First-principles data

B2GP-PLYP-D3(BJ)//ωB97X-D3(BJ) run on gaseous Fe(iPr-amd), name: (N,N'-diisopropylacetamidinato)iron (remark: not checked against measurements) finished: vertical detachment energy of the anion = 0.34 eV
ωB97M-V//ωB97X-D3(BJ) run on gaseous IrClBr3, name: tribromochloroiridium (remark: not checked against measurements) finished: vertical detachment energy of the anion = 4.87 eV
B2GP-PLYP-D3(BJ)//ωB97X-D3(BJ) run on gaseous Fe(O2CH), name: (formato)iron (remark: not checked against measurements) finished: vertical detachment energy of the anion = 1.30 eV
r2SCAN-D4//ωB97X-D3(BJ) run on gaseous CuCl(NMe3), name: chloro(trimethylamine)copper (remark: not checked against measurements; the ion is at best metastable) finished: vertical detachment energy of the anion = 0.91 eV